Calculations on CuReO₄ (No. 227) with HSE06 yield a calculated smallest direct band-gap energy E_g,dir of 3.07 eV.

Calculations on Ba8MgMn2Pd8Zn (P2/m) with r²SCAN+rVV10 yield a density of 5.47 g/cc, an energy relative to competing phases of 49 meV/atom, a cohesive energy of the solid of 3.65 eV atom⁻¹ and a D(E_F) of 0.47 per eV per atom.